Calculated properties

Compound	Case	Method	Remark	N 1s core-level binding energy (CLBE, from the surface's pre-adsorption vacuum level, aligned to one measured peak) [eV]
α-cristobalite SiO2(101) with 4.9 single silanols per nm²	N atom (in C6H17N3Zr; bonded to 2 C and Zr; N-C 1.35 to 1.46 Å, N-Zr 2.10 Å) of the adsorbed product of the step O-Zr(NMe2)3* + H → O-Zr(NMe2)2(NMeCH2)* + H2 (earlier: Zr(NMe2)4 binds at O-H and loses NMe2 as HNMe2), coverage 0.61 per nm²	HSE06 ΔSCF on r²SCAN+rVV10 geometries	its lab check passed, but had no case like this; the product may have lower forms	403.47
clean (001) face of HfO2 in the monoclinic phase	N atom (in C4H13N2Si; bonded to 2 C and Si, and to Hf of the surface) of reacted SiH(NMe2)3 (split into C4H13N2Si (on Hf and O) and C2H6N (on Hf)), 0.95 nm⁻² coverage	PBEsol ΔSCF on r²SCAN+rVV10 geometries	its lab check passed, but had no case like this; the surface is metastable, as it has a lower form; other products may be lower	404.60
hydroxylated (0001) slab of wurtzite ZnO (bridging OH: 5.6 nm⁻²)	N atom (in C6H16NSi; bonded to 2 C and Si) of reacted SiH3(NiPr2) (split into C6H16NSi (on O) and H (on Zn)), 0.92 nm⁻² coverage	HSE06 ΔSCF on r²SCAN+rVV10 geometries	its lab check passed, but had no case like this; the slab has an unscreened polarization field; the slab's own field lowers the top's lines by roughly 0.2 eV against the substrate's; other products may be lower	401.62
(OH + H)/Si(100)-(2×1) (one pair per dimer, all OH on one side of the row)	N atom (in a molecule with no bond to the surface; bonded to 3 C; accepting an H bond from O) of intact adsorbed NEt3, 0.85 nm⁻² coverage	HSE06 ΔSCF on r²SCAN+rVV10 geometries	the surface is metastable, as it has a lower form	404.18